- Cd4S3Se in Pm, neutral Cd interstitial, 32-atom cell: optB88-vdW (remark: doubtful) calculated maximum gap around the Fermi energy 0.527 eV
- HfCu4Zn4 in I4/mmm, (100) surface, 8.4 Å film: vdW-DF2 calculated band gap E<sub>g</sub> 0.0 eV
- zinc aluminum selenide in I4<sub>1</sub>/amd, tellurium-for-selenium substitution, 1 in 32: AM05 (remark: doubtful: it includes the strain energy of another functional's geometry) ΔE<sub>sub</sub> 1.0 eV
- SiGe4C3 in I-42m: LC-ωPBE (remark: doubtful: it includes the strain energy of another functional's geometry) formation energy referenced to the I-42m phases of Si<sub>5</sub>C<sub>3</sub> and Ge<sub>5</sub>C<sub>3</sub> 73.33 meV per atom
- V<sub>3</sub>PtN in C2/m, (100) facet, 13.2 Å film: HSE06 (remark: doubtful: it includes the strain energy of another functional's geometry) surface energy γ 2.7 J/m2
- MgLaCuP2 in P3m1: MACE-MPA-0 (machine-learned potential) heat of formation -0.9 eV per atom
- Ga<sub>4</sub>N<sub>3</sub>As in Pm, neutral nitrogen vacancy defect (site 4 of 6), 32-atom cell, from the pure elements: PET-OMat-S (machine-learned potential) formation energy 2.5 eV
- MgCuZn2Se4 in I-42m, (100) surface, 14.0 Å film: HSE06 (remark: doubtful: it includes the strain energy of another functional's geometry) surface energy γ 0.3 J/m2